Simulation summary

When AsAu3KNa2Sb (R3m, rhombohedral) is calculated with r2SCAN, the me* is 0.16 m0.

When NaSTl (P4/nmm, tetragonal) is calculated with PBEsol, the me* is 0.25 m0.